Simulation summary

With r2SCAN+rVV10, we obtain for C$_{20}$H$_{18}$N$_{4}$O$_{12}$S$_{2}$ in #2 a Bader partial charge averaged over C sites of 0.41 e, a Bader partial charge averaged over H sites of 0.34 e, a Bader partial charge averaged over O sites of -1.32 e, a Bader partial charge averaged over N sites of -1.33 e and a Bader partial charge averaged over S sites of 3.39 e. Calculations on Mg$_{2}$Pt$_{3}$Ti in #123 with DFT (r2SCAN) yield a paramagnetic Curie temperature θ$_{p}$ of 317 K. With DFT (r2SCAN), we obtain for AgCaGeLa in #216 a first-neighbor distance r(Ca–Ag) of 3.22 angstrom, a first-neighbor distance r(Ca–Ge) of 3.22 angstrom and a first-neighbor distance r(La–Ag) of 3.22 angstrom. Calculations on the 119Sn Mössbauer spectrum of BaRb$_{2}$SnTe$_{4}$ in #121 with r2SCAN+rVV10 yield a Sn IS vs. CaSnO$_{3}$ or SnO$_{2}$ of 1.78 mm/s, a Mössbauer quadrupole splitting of tin of 0.00 mm/s, a zz component of the Sn electric-field-gradient tensor in its principal axis system of 0.036 ×10²¹ V/m² and a Sn quadrupolar asymmetry parameter η$_{Q}$ of 0.00. With DFT (r2SCAN), we obtain for Co$_{2}$PdRh in #123 a lightness in the CIE L*a*b* color space of 86, a colour parameter a* of -1, a CIELAB yellow-blue coordinate b* of 1 and a chroma in the CIE L*a*b* colour space of 1. Calculations on Cl$_{4}$PRb in #12 with r2SCAN+rVV10 yield a valence band DOS mass of 4.5 m₀, an effective density of states at the valence band edge at 300 K of 2.4e+20 cm^-3 and an energy separation between the two highest valence bands of 0.10 eV. Calculations on Sr3Pt4Sb4 in Immm with r2SCAN+rVV10 yield a theoretical band-gap energy of 0.00 eV. With DFT (r2SCAN), we obtain for In$_{5}$Mg$_{4}$Pd$_{2}$ in #10 a small-sphere absorption in water over the 400–700 nm range of 9.8 μm²/μm³ and a small-sphere absorption in water over the 700–1350 nm range of 1.9 μm²/μm³. Calculations on Br$_{7}$Cd$_{2}$Rb$_{2}$Tl in #139 with r2SCAN+rVV10 shifted to the HSE06 gap yield a threshold energy for direct absorption of 1 per micrometer of 3.32 eV, a theoretical optical absorption onset relative to E$_{g}$ of 0.57 eV, a threshold energy for direct absorption of 10 per micrometer of 4.99 eV, a direct absorption coefficient at 589 nm of 0.00 per μm and an ideal solar conversion efficiency of a 0.5 micron thick PV cell without phonon-assisted absorption of 1.7 %. Calculations on Ca(PF6)2 in P-4m2 with r2SCAN+rVV10 yield an average Bader volume of Ca of 11.5 Å3, an average Bader volume of P of 2.1 Å3 and an average Bader volume of F of 13.7 Å3. Calculations on Al$_{5}$NiRh$_{6}$ in #65 with DFT (r2SCAN) yield a theoretical band-gap energy of 0.00 eV. Calculations on ordered Ba$_{0.8}$Sr$_{0.2}$H$_{2}$ in #166 with DFT (r2SCAN) yield a formation enthalpy of -0.60 eV atom⁻¹.